Computed values

Task: estimate the r2SCAN result for Mg4AgAu3 [R-3m].
Answer: permittivity at 633 nm (ε1) -30 and permittivity at 633 nm (ε2) 15

Q: What does r2SCAN give for BaCaAu2 [No. 194]?
A: The permittivity at 633 nm (ε1) is -5.7 and the permittivity at 633 nm (ε2) is 7.9.

Q: What does r2SCAN give for Ba3Ru(CN)3 [P63/m]?
A: The permittivity at 633 nm (ε1) is 7.6 and the permittivity at 633 nm (ε2) is 5.9.

Task: estimate the r²SCAN+rVV10 result for CdIn4Sb4S [R3m].
Answer: permittivity at 633 nm (ε1) 17 and permittivity at 633 nm (ε2) 9.8

Task: estimate the r2SCAN result for CaSc3Rh4 [No. 166].
Answer: permittivity at 633 nm (ε1) -7.0 and permittivity at 633 nm (ε2) 11

Q: What does r2SCAN give for Y2Ru5Ga9 [No. 139]?
A: The permittivity at 633 nm (ε1) is 7.6 and the permittivity at 633 nm (ε2) is 22.

Task: estimate the r2SCAN result for LaCoNi2 [R3m].
Answer: permittivity at 633 nm (ε1) -1.1 and permittivity at 633 nm (ε2) 19

Q: What does r2SCAN give for HfCrZn4 [F-43m]?
A: The permittivity at 633 nm (ε1) is 11 and the permittivity at 633 nm (ε2) is 28.

Task: estimate the r2SCAN result for hexagonal niobium diboride.
Answer: permittivity at 633 nm (ε1) -13 and permittivity at 633 nm (ε2) 20

Q: What does r²SCAN+rVV10 give for Cu2ZrTe3 [No. 11]?
A: The permittivity at 633 nm (ε1) is 14 and the permittivity at 633 nm (ε2) is 8.8.

Q: What does r2SCAN give for HfZr2Si2 [P4/mbm]?
A: The permittivity at 633 nm (ε1) is 5.2 and the permittivity at 633 nm (ε2) is 20.

Q: What does r2SCAN give for NbRuPd2 [No. 51]?
A: The permittivity at 633 nm (ε1) is 2.9 and the permittivity at 633 nm (ε2) is 40.

Task: estimate the r2SCAN result for MgCu5 [C2/m].
Answer: permittivity at 633 nm (ε1) -12 and permittivity at 633 nm (ε2) 4.2

Task: estimate the r2SCAN result for antiperovskite Sc3InB [No. 221].
Answer: permittivity at 633 nm (ε1) 5.5 and permittivity at 633 nm (ε2) 11

Task: estimate the r2SCAN result for La2Ni4AsP3 [No. 115].
Answer: permittivity at 633 nm (ε1) 2.3 and permittivity at 633 nm (ε2) 15

Task: estimate the r²SCAN+rVV10 result for BaAg2TeSe4 [I222].
Answer: permittivity at 633 nm (ε1) 4.9 and permittivity at 633 nm (ε2) 11

Task: estimate the r2SCAN result for Ti2AuAl3 [No. 166].
Answer: permittivity at 633 nm (ε1) 0.07 and permittivity at 633 nm (ε2) 21

Q: What does r2SCAN give for Sc2Pd8As [No. 123]?
A: The permittivity at 633 nm (ε1) is 11 and the permittivity at 633 nm (ε2) is 31.

Q: What does r2SCAN give for Nb4WMo3 [P4/mmm]?
A: The permittivity at 633 nm (ε1) is -3.8 and the permittivity at 633 nm (ε2) is 19.

Task: estimate the r2SCAN result for MgCuAg2 [No. 225].
Answer: permittivity at 633 nm (ε1) -17 and permittivity at 633 nm (ε2) 1.5

Q: What does r2SCAN give for Ag5Ga3 [No. 115]?
A: The permittivity at 633 nm (ε1) is -17 and the permittivity at 633 nm (ε2) is 18.

Task: estimate the r2SCAN result for Ba2InGa3Sn4 [No. 115].
Answer: permittivity at 633 nm (ε1) 3.7 and permittivity at 633 nm (ε2) 26

Q: What does r2SCAN give for Zr5ZnSb3 [No. 193]?
A: The permittivity at 633 nm (ε1) is 0.89 and the permittivity at 633 nm (ε2) is 20.

Q: What does r2SCAN give for Sc7Ir2Te2 [Imm2]?
A: The permittivity at 633 nm (ε1) is 2.7 and the permittivity at 633 nm (ε2) is 12.